DFT results

crystal  space group  system  theory  remark  overall ΔE per removed atom [eV]
α-AlF₃(011̄2) with an added AlF₃ monomer  -  reaction Al* + 3 F* + CH3SH(g) → AlF2(SCH3)(g) + HF(g) at the added Al atom (originally bonded to 5 F), 1.92 nm² cell  ωB97M-V//r2SCAN+rVV10  r2SCAN+rVV10 missed its lab check on which materials etch  4.05
fluorinated α-Al₂O₃(0001), θ(F) = 10.2 nm⁻²  -  reaction Al* + 3 F* + 2 Hhfac(g) → Al vacancy + AlF(hfac)2(g) + 2 HF(g) at a top Al atom (originally bonded to 3 F and 3 O), in a rebuilt form of the surface, 1.37 nm² cell  rev-vdW-DF2//r2SCAN+rVV10  r2SCAN+rVV10 missed its lab check on which materials etch; the starting site has a lower form; the surface has many rebuilt forms, and lower ones may exist  3.20
NiF₂ in its bulk form  P42/mnm  etch reaction NiF2(s) + CH4(g) → NiF(CH3)(g) + HF(g)  RPBE//r2SCAN+rVV10  only r2SCAN+rVV10 has a lab check's verdict  2.81
fluorinated bixbyite Y2O3(111), with 3.1 F per nm²  -  reaction Y* + 3 F* + 2 Hhfac(g) → Y vacancy + YF(hfac)2(g) + 2 HF(g) at a top Y atom (originally bonded to 3 O and 3 F), 1.94 nm² cell  HSE06-D3(BJ)//r2SCAN+rVV10  r2SCAN+rVV10 missed its lab check on which materials etch  7.13
a-HfF₄  -  reaction Hf* + 4 F* + PMe3(g) → Hf vacancy + HfF4(PMe3)(g) at a top Hf atom (originally bonded to 6 F), 1.39 nm² cell  ωB97M-V//r2SCAN+rVV10  not checked against measurements; one site of one small amorphous model  2.12
GaF₃(011̄2) with an extra GaF₃ formula unit  -  reaction Ga* + 3 F* + 3 Sn(acac)2(g) → Ga(acac)3(g) + 3 SnF(acac)(g) at the added Ga atom (originally bonded to 6 F), 2.01 nm² cell  HSE06-D3(BJ)//r2SCAN+rVV10  r2SCAN+rVV10 missed its lab check on which materials etch  0.64
HfF₄(100) surface  -  reaction Hf* + 4 F* + 2 HBr(g) → Hf vacancy + HfF2Br2(g) + 2 HF(g) at a top Hf atom (originally bonded to 6 F), 1.52 nm² cell  r2SCAN+rVV10  this method missed its lab check on which materials etch  4.01
a-ZrF₄  -  reaction Zr* + 4 F* + 2 Hhfac(g) → Zr vacancy + ZrF2(hfac)2(g) + 2 HF(g) at a top Zr atom (originally bonded to 6 F), 1.39 nm² cell  ωB97M-V//r2SCAN+rVV10  r2SCAN+rVV10 missed its lab check on which materials etch; one site of one small amorphous model  2.46
ScF₃ in its bulk form  Pm-3m  etch reaction ScF3(s) + 2 H(Me2amd)(g) → ScF(Me2amd)2(g) + 2 HF(g) (Me2amd = N,N'-dimethylacetamidinate)  ωB97M-V//r2SCAN+rVV10  only r2SCAN+rVV10 has a lab check's verdict  4.15
amorphous HfO2 with 6.7 F per nm²  -  reaction Hf* + 4 F* + 2 SiCl4(g) → Hf vacancy + HfF2Cl2(g) + 2 SiFCl3(g) at a top Hf atom (originally bonded to 5 F and 1 O), 1.19 nm² cell  rev-vdW-DF2//r2SCAN+rVV10  r2SCAN+rVV10 missed its lab check on which materials etch; one patch of a glass that a learned potential made; the surface is metastable, as it has a lower form  2.86
NiCl₂(101̄4) with an extra NiCl₂ formula unit  -  reaction Ni* + 2 Cl* + 2 Hhfac(g) → Ni(hfac)2(g) + 2 HCl(g) at the added Ni atom (originally bonded to 4 Cl), 1.44 nm² cell  rev-vdW-DF2//r2SCAN+rVV10  r2SCAN+rVV10 missed its lab check on which materials etch; a structure isn't fully relaxed; another spin state is close in energy  -0.02
CoCl₂ in its bulk form  R-3m  etch reaction CoCl2(s) + Hacac(g) → CoCl(acac)(g) + HCl(g)  HSE06-D3(BJ)//r2SCAN+rVV10  only r2SCAN+rVV10 has a lab check's verdict  2.04
ZnF₂(110) surface  -  reaction Zn* + 2 F* + CO(g) → Zn vacancy + ZnF2(CO)(g) at a top Zn atom (originally bonded to 5 F), 1.65 nm² cell  r2SCAN+rVV10  not checked against measurements  3.75
fluorinated (1̄11)-oriented slab of monoclinic ZrO₂ with 18.0 × 10¹⁴ fluorine atoms per cm²  -  reaction Zr* + 4 F* + 3 HCl(g) → Zr vacancy + ZrFCl3(g) + 3 HF(g) at a top Zr atom (originally bonded to already come out onto the surface, 6.4 Å from its site, and has 6 F), in a rebuilt form of the surface, 1.33 nm² cell  RPBE//r2SCAN+rVV10  r2SCAN+rVV10 missed its lab check on which materials etch; the surface has many rebuilt forms, and lower ones may exist; the surface is metastable, as it has a lower form  1.62
LaF₃ in its bulk form  P-3c1  etch reaction LaF3(s) + 3 Hacac(g) → La(acac)3(g) + 3 HF(g)  rev-vdW-DF2//r2SCAN+rVV10  only r2SCAN+rVV10 has a lab check's verdict  3.49
fluorinated wz-ZnO(101̄0), 11.9 F nm⁻²  -  reaction Zn* + 2 F* + SiBr4(g) → Zn vacancy + ZnFBr(g) + SiFBr3(g) at a top Zn atom (originally bonded to 4 F and 1 O), 1.34 nm² cell  ωB97M-V//r2SCAN+rVV10  r2SCAN+rVV10 missed its lab check on which materials etch; the surface is metastable, as it has a lower form  1.28